With HSE06, we obtain for a FeIr3Zn2(010) slab (space group No. 65) (12.7 Å thick) a calculated band gap of 0.00 eV. Calculations on a RbO2F2(100) slab (space group No. 12) (13.3 Å thick) with HSE06 yield a calculated band gap of 0.00 eV.